First-principles data

| Crystal | Symmetry | System | Method | Remark | Result |
|---|---|---|---|---|---|
| wurtzite GaN | P63mc | Mg on Ga's site next to Mn on Ga's site, charge -1, spin 2, about Cs symmetry | r2SCAN on HSE06 geometries | - | total spin population on the Ga atoms 0.12 electrons; total spin population on the Mg atoms 0.00 electrons; total spin population on the Mn atoms 3.71 electrons; total spin population on the N atoms 0.17 electrons |
| zinc-blende GaP | - | Ga-site Pd (Pd(Ga)), charge state 0, total spin 3/2, approximate point group Td (-43m) | HSE06 hybrid DFT | the ground state is unsure | total spin population on the Ga atoms 0.31 electrons; total spin population on the P atoms 1.77 electrons; total spin population on the Pd atoms 0.92 electrons |
| beta-Ga2O3 | C2/m, #12 | Zr-Li pair (Zr(Ga)–Li(Ga)), q = 0, S = 1/2, 4-fold and 6-fold coordinated Ga sites with mean O–Ga distances of 1.84 and 2.00 Å, approximate C1 symmetry | HSE06 hybrid DFT | - | total spin population on the Ga atoms -0.02 electrons; total spin population on the Li atoms 0.00 electrons; total spin population on the O atoms 1.02 electrons; total spin population on the Zr atoms 0.00 electrons |